First-principles data

AM05 gives PbHf2GeO8 [Cmm2] (at the lattice parameters of Hf2SnGeO8) a theoretical E_gap of 1.62 eV.

B3PW91 gives PbSrBa2Se4 [P2/m] (+0.75% biaxial strain parallel to (001)) a theoretical E_gap of 3.30 eV.

HSE06 gives Cu2NiLa [R-3m] (at the lattice parameters of SrNiCu2) a theoretical E_gap of 0.00 eV.

r2SCAN+D3(BJ)-ATM+SOC predicts that Ca4TeSe3 [R-3m] has a theoretical E_gap of 1.61 eV.